Simulation summary

We ran transition-state theory on optB88-vdW//r2SCAN+rVV10 on the reaction [C4H12NSi]* + Zr(NMe2)4 → NMe2* + [C4H12NSi]Zr(NMe2)3* (Zr(NMe2)4 = tetrakis(dimethylamido)zirconium) at a full inhibitor layer of bis(dimethylamino)dimethylsilane (bound by SiMe2(NMe2)2 → SiC4H12N* + C2H6N*; 1.1 per nm²) on bare TiN(100) slab (1.78 nm² supercell, gas pressure 10 Pa) (remark: not checked against measurements; a higher saddle may lie on the way; from a constrained structure, not a true saddle; other bonds change too; the product can fall back, so it assumes a further step that takes 1 s; with estimated vibrations) and found that its base-10 logarithm of the per-site net rate in s⁻¹ at 150 °C, assuming no competing reactions is -31.2, its base-10 logarithm of the per-site net rate in s⁻¹ at 250 °C, assuming no competing reactions is -26.8 and its base-10 logarithm of the per-site net rate in s⁻¹ at 350 °C, assuming no competing reactions is -24.9.
When the surface reaction CH2C(C)CH_ads → CH2CCH_ads + C_ads over Ru(10-11) is calculated with harmonic transition-state theory on optB88-vdW//rev-vdW-DF2 (remark: the same calculation in rev-vdW-DF2 missed its lab check on barriers), the log10 of the forward rate constant in s⁻¹ at 200 °C is 0.9, the log10 of the forward rate constant in s⁻¹ at 300 °C is 3.1, the log10 of the forward rate constant in s⁻¹ at 400 °C is 4.6 and the common logarithm of the rate constant of the back reaction in s⁻¹ per site, at 300 °C and unit coverages is -3.8.
We ran r2SCAN on a Zn atom (bonded to 4 O; 3.46 Å from the defect) at an O vacancy (charge 0; the missing O was bonded to 1 In, 1 Ga and 2 Zn; nearest metals Ga at 1.6 Å, In at 1.7 Å, Zn at 2.4 Å, Zn at 2.5 Å and Zn at 3.5 Å) in In-Ga-Zn oxide (amorphous, 4:1:1 metal atomic ratio) (remark: such values missed their lab check; a learned potential made the glass) and found that its ⁶⁷Zn quadrupolar coupling constant C_Q is -28.7 MHz and its quadrupolar asymmetry parameter η_Q is 0.69.
When a W vacancy in a stack of amorphous HfO2 between W(110) electrodes with 6.2 more O per nm² (in the electrode's outer plane at interface 1, at a site bonded to 2 O + 6 W, 8.8×10¹³ per cm²) is calculated with PBEsol (remark: one site in one model; includes a wider rearrangement of the stack; not checked against measurements), the formation energy at the electrode's Fermi level (against bcc W) is 0.89 eV.
We ran r2SCAN+rVV10 on tetragonal ZrO2 (P42/nmc) containing 12.5 at.% Si (cation basis) aggregated on adjacent cation sites (variable-cell relaxation to zero stress, Zr28Si4O64 supercell) (remark: the tetragonal cell is distorted, and is tetragonal only on average) and found that its effective coordination number around Si is 4.6, its mean bond distance of Si to its bonded neighbours is 1.713 angstrom, its effective coordination number around Zr is 6.6, its mean bond distance of Zr to its bonded neighbours is 2.147 angstrom, its effective coordination number around O is 2.9 and its mean bond distance of O to its bonded neighbours is 2.040 angstrom.
When a Hf atom (in C12H15HfO; bonded to O and 10 C, and to O of the surface) of the adsorbed product of the step O-Hf(MeCp)2(OMe)* + H2O → O-Hf(MeCp)2(OH)* + MeOH (earlier: Hf(MeCp)2Me(OMe) binds at O-H and loses Me as CH4) on hydroxylated α-cristobalite SiO2(101) (single silanols, 4.9 OH/nm²) (adsorbate coverage of 0.61 per nm²) is calculated with r2SCAN ΔSCF on r2SCAN+rVV10 geometries (remark: its lab check passed, but had no case like this; its calibration, in a metal, may not carry over; the product may have lower forms; less sure for a transition metal in a compound), the hafnium 4f7/2 ionisation energy referred to the adsorbate-free surface's vacuum level after calibration against a single measured line is 21.95 eV.
We ran optB88-vdW on rev-vdW-DF2 geometries on an ordered monolayer of the alcohol C12H26O (R-OH → RO* + H*, R = dodecyl, H* on a surface anion) on bare (-111) surface of the monoclinic polymorph of ZrO2 (areal density 2.25 nm⁻², 1-molecule supercell) (remark: not checked against measurements) and found that its grafting energy per molecule from the vapour onto the ungrafted surface (favourable when negative) is -2.78 eV.
When an In atom (with a share of the trapped electrons; neighbours O at 2.20, 2.28, 2.29 and 2.31 Å; nearest metal Zn at 2.73 Å; 1.7 Å from the defect) at an O vacancy holding one H (charge -1; as H on metal; the missing O was bonded to 3 In and 1 Zn; nearest metals In at 1.7 Å, Zn at 2.0 Å, Zn at 2.2 Å, Zn at 2.7 Å and Zn at 3.0 Å) in amorphous In-Zn-O with In:Zn = 1:3 is calculated with r2SCAN (remark: a learned potential made the glass; it may ionize in a larger cell; metals trap two of the electrons, and in HSE06 such forms are almost never as stable as charge +1), the increase in s-electron count within the atomic sphere relative to the same atom without the defect is 0.21.
We ran r2SCAN-D4//ωB97X-D3(BJ) on the gas-phase dissociative ionization e⁻ + BH2(NMe2) → BH(NMe2) + H⁺ + 2 e⁻ (remark: not checked against measurements) and found that its thermodynamic threshold (T = 0 K) is 17.90 eV.
When a surface Ir atom (bonded to H and 9 Ir, and to C of the adsorbate; 0.1 Å above the adsorbate-free surface's top heavy atom) beside intact adsorbed (1,3-cyclohexadiene)(methylcyclopentadienyl)iridium on bare Ir(111) surface (adsorbate coverage of 0.98 per nm²) is calculated with PBEsol ΔSCF on r2SCAN+rVV10 geometries (remark: its lab check passed, but had no case like this; partly dissociated, with a bond stretched by over 18%), the binding energy E_b of the iridium 4f7/2 level with respect to the Fermi energy after calibration to one experimental line is 60.58 eV and the Ir 4f7/2 binding energy shift relative to the substrate peak is -0.23 eV.
When Al–CH3CH(CH2)CH3 bond scission in Al(CH3CH(CH2)CH3)2Cl* yielding Al(CH3CH(CH2)CH3)Cl* and CH3CH(CH2)CH3* on the Al/Ir-terminated IrAl(110) slab is calculated with harmonic transition-state theory on r2SCAN+rVV10//rev-vdW-DF2 (remark: the same calculation in rev-vdW-DF2 missed its lab check on barriers), the common logarithm of the rate constant of the back reaction in s⁻¹ per site, at 300 °C and unit coverages is 5.4 and the log10 of the fraction of gas-phase collisions with the surface that lead to reaction at 300 °C is 0.0.
When the decomposition Al(CH3)2BrCl* → Al(CH3)2Br* + Cl* over Al-terminated γ-TiAl(110) is calculated with optB88-vdW//rev-vdW-DF2 (remark: this method puts whole depositions too far uphill), the surface reaction energy ΔE, each adsorbate in its own cell is 0.10 eV.
When the reaction N-H* + HfCp(NMe2)3 → N-Hf(C5H5)(NMe2)2* + HNMe2 (HfCp(NMe2)3 = (cyclopentadienyl)tris(dimethylamido)hafnium) on AlN(0001) with 75% of the surface Al atoms bearing NH2 and 25% bearing NH3 (1.00 nm² supercell) is calculated with rev-vdW-DF2//r2SCAN+rVV10 (remark: r2SCAN+rVV10 missed its lab check on barriers; the polar slab has an unscreened field; the product isn't quite the equation's), the activation energy E_a referenced to the adsorbed state is 2.21 eV and the transition-state energy relative to the separated reactants is 1.54 eV.
When a substitutional Be impurity at the Ge site in tetragonal GeSi3 [P-4m2, tetragonal] (ordered alloy) is calculated with HSE06, the d_NN(Be–Si) at q = -1 is 2.20 angstrom, the Be off-site displacement, q = -1 is 0.03 angstrom, the d_NN(Be–Si) at q = -2 is 2.20 angstrom and the Be off-site displacement, q = -2 is 0.02 angstrom.
When a freestanding (100)-oriented tetragonal HfO2 (P42/nmc) thin film with a thickness of 8 cation layers (hkl in the 3.6 × 3.6 × 5.2 Å cell setting, 1 NH3/37 Å² adsorbed on each face) is calculated with one-shot HSE06 on r2SCAN+rVV10 orbitals and geometries (remark: not checked against measurements), the relative energy of the parent bulk polymorph, referenced to bulk monoclinic P21/c is 155.5 meV per cation.
When the reaction [C4H9S]* + TiCl4 → Cl* + [C4H9S]TiCl3 at a full inhibitor layer of butanethiol (bound by BuSH + OH* → C4H9S* + H2O; 2.7 per nm²) on a-TiO2 slab with 4.1 surface OH per nm² (1.46 nm² supercell) is calculated with HSE06-D3(BJ)//r2SCAN+rVV10 (remark: not checked against measurements; in the adsorbed product the ligand only bridges to the surface; one patch of a glass that a learned potential made), the reaction energy from the separated reactants to the adsorbed products is -1.30 eV.
When the gas-phase reaction Sr(NMe2)2 → SrH(NMe2) + MeN=CH2 is calculated with transition-state theory on CCSD(T)//PBE0-D3(BJ) (remark: not checked against measurements; the saddle lies below the separated products), the log10 k∞ (s⁻¹) at 200 °C is 1.1, the log10 k∞ (s⁻¹) at 300 °C is 4.3 and the log10 k∞ (s⁻¹) at 400 °C is 6.5.
We ran rev-vdW-DF2 on C on O's site in free-standing monolayer BiOCl (remark: one charge is never the lowest in HSE06 (negative U); such values missed their lab check) and found that its charge-state transition level (2+/+) referenced to the VBM is 2.05 eV, its charge-state transition level (2+/+) under the CBM is 0.70 eV, its absolute (+2/+1) transition level (vacuum level = 0) is -5.61 eV, its charge-state transition level (+/0) referenced to the VBM is 1.63 eV, its charge-state transition level (+/0) under the CBM is 1.12 eV and its absolute (+1/0) transition level (vacuum level = 0) is -6.03 eV.
We ran r2SCAN-D4//ωB97X-D3(BJ) on the reactant-side complex (gas-phase addition, WO2Cl2 + NH3 → W(NH2O)(OH)Cl2) (multiplicity = 1) (remark: not checked against measurements; strong spin-orbit coupling is left out) and found that its enthalpy change from the free reactants at 298 K is -80.7 kJ/mol.
We ran rev-vdW-DF2 on the reaction W(CH3)* → W(CH2)* + H* on W(110) (remark: this method puts whole depositions too far uphill) and found that its surface reaction energy ΔE, each adsorbate in its own cell is -0.41 eV.
We ran DD-r2SCAN on a Cu interstitial in c-elemental silicon (μ_tot(q = +1) = 0 μB, μ_tot(q = 0) = 1 μB) (remark: such barriers missed their lab check, and real ones can be far lower) and found that its activation barrier for capture of an electron at charge +1, Marcus model is 0.88 eV.
We ran RPBE//rev-vdW-DF2 on the dissociation of adsorbed NH2 into adsorbed NH and H on the Hf/N-terminated HfN(100) surface (remark: not checked against measurements; the program warned about an electronic state) and found that its surface reaction energy ΔE, each adsorbate in its own cell is 0.33 eV.
When a substitutional Na dopant in cubic C (carbon) [Fd-3m, cubic] (lowest formation energy configuration for each q) is calculated with r2SCAN (remark: the spin is unsure), the relaxation volume at charge +1, Fermi level at the top of the valence band is 10.6 Å^3, the charge-state +1 relaxation volume, Fermi level pinned to the conduction band edge is 11.4 Å^3, the strain derivative of the defect formation energy, dE_f/dε, for biaxial tension in the (001) plane, q = +1, E_F at the VBM is -533 meV/% and the dE_f/dε (uniaxial stress ∥ [110], tensile ε > 0, q = +1, E_F = E_VBM) is -263 meV/%.
When NiCp2 adsorbed on amorphous Al2O3 with 7.2 OH per nm² (coverage 0.90 per nm², intact) is calculated with HSE06-D3//r2SCAN+rVV10 (remark: not checked against measurements; one small patch, and a learned potential made the glass; the surface is metastable, as it has a lower form), the ΔE_ads (negative means binding) is -0.94 eV.
When the reaction Si-C + HF → Si-F + H-C of one molecule with one Si-C bond in amorphous Si40O40N18C10H14 cell representing SiOCN with 11 at.% H (at one 1.84 Å bond picked for a low transition state, with the attacked Si bonded to 2 O, 1 N and 1 C, and the leaving C to 4 Si at angles of 96°, 103° and 119° to the bond) is calculated with PBE0-D3(BJ) on r2SCAN+rVV10 geometries (remark: the glass is a bond-switching model), the theoretical band gap at Γ of the host cell before the molecule is added is 6.46 eV, the theoretical E_g (supercell, Γ, pre-reaction complex) is 6.48 eV and the theoretical Γ–Γ gap of the periodic cell in the product configuration is 6.38 eV.
We ran scalar-relativistic r2SCAN on an isolated pair of neutral N and In atoms (lowest electronic state found, relative to the separate atoms) (remark: not checked against measurements) and found that its V(r = 1.6 Å) is 1.210 eV, its V(r = 1.8 Å) is -1.147 eV and its V(r = 2 Å) is -1.753 eV.
We ran r2SCAN+rVV10 on (Ga, W) co-doped anatase TiO2 (2 Ga_Ti + 1 W_Ti in 8 f.u.) (lowest in energy of the arrangements tried, relaxed to σ_ij = 0, Cm space group) (remark: not checked against measurements) and found that its largest O displacement magnitude u_max from ideal positions is 0.06 angstrom.
When FeB-type YPt (r2SCAN-relaxed structure, b < c < a) is calculated with r2SCAN + spin-orbit coupling, the a-axis ρ₀λ figure of merit in the constant-mean-free-path approximation is 16.1 ×10⁻¹⁶ Ω m², the resistivity–mean free path product for transport along b, constant-λ approximation is 15.2 ×10⁻¹⁶ Ω m², the ρ₀λ product along c (constant mean free path approximation) is 29.6 ×10⁻¹⁶ Ω m² and the product of bulk resistivity and electron mean free path ρ_0λ (constant λ, conductivity averaged over directions) is 18.6 ×10⁻¹⁶ Ω m².
We ran LAK + Landauer transport on B at the Σ17 (530)[001] symmetric tilt grain boundary in bcc Mo (interstitial, 3.46 solute atoms per nm²) (remark: the same calculation in r2SCAN missed its lab check on pure metals' clean boundaries; the solute changed the boundary's structure; may not be converged) and found that its solute-induced increase in specific grain boundary resistance is -0.055 fΩ m², its specific resistance (resistance × area) is 0.881 fΩ m², its mean electron reflectivity is 50.5 % and its Landauer–Büttiker conductance per unit area is 0.5727 ×10¹⁵ S/m².
We ran CCSD(T)//ωB97X-D3(BJ) on the formation of the PH2⁺/NH2⁻ ion pair in electron collisions with free PH2(NH2) molecules (remark: not checked against measurements) and found that its thermodynamic threshold (T = 0 K) is 12.23 eV.
When the Si etch reaction in which HO2⁻(aq) cleaves the Si-Si bond of the model cluster Si(OH)3-SiH3 and retains its own O-O bond (explicit solvation by 3 further H2O, 1 mol dm⁻³ etchant, by an associative mechanism) is calculated with ωB97M-V/SMD//B3LYP-D4 (remark: this method missed its lab check; the change with temperature is unreliable), the largest free energy barrier at 80 °C measured from the reactants or any preceding minimum is 41.8 kJ/mol and the log10(k_Eyring/s⁻¹) per bond at 80 °C with 1 mol/L etchant is 6.7.
We ran HSE06-D3(BJ) on r2SCAN+rVV10 geometries on an antiparallel bilayer of Bi2Se3 on InSe in AbbA BaCbA stacking (stacking listed bottom to top, anions in uppercase, layers strained to a common in-plane lattice constant) (remark: not checked against measurements; rough at this method's coarser settings) and found that its electrostatic potential offset between vacuum plateaus (top minus bottom) is 23.6 mV.